[r²SCAN+SOC] C5H5ClN2 (space group P21/c): spin-splitting energy ΔE (VB) = 0.00 meV, valence-band spin-splitting constant = 0.00 eV Å, conduction-band spin splitting = 0.00 meV, CB spin-splitting coefficient α = 0.00 eV Å
[r2SCAN] dhcp copper: B0 = 163 GPa [measured: Cu (phase not stated): bulk modulus = 141.4 GPa (80 K)]